Simulation summary

crystal	space group	case	theory	remark	result
C1 Si1	P3m1, trigonal	substitutional cobalt on the silicon site (CoSi) (site 4 of 5), 1/20 substitution	PBEsol+SOC	doubtful	net spin moment of the cell 0.001 μB; largest spin moment on one atom 0.011 μB
Cl5 Co1 Tl3	I4/mcm, tetragonal	neutral chlorine vacancy (VCl) (4-fold site), cell size N_atoms = 36	HSE06	-	net spin moment of the cell 11 μB